Simulation summary

compound, case, method, remark, segregation energy relative to an interstitial site in bulk Cu (negative = favorable segregation) [eV]
C in the Σ5 (001) twist grain boundary of FCC Cu, "interstitial site of lowest energy, 1 impurity atom per 0.64 nm²", r2SCAN, this method missed its lab check, -0.87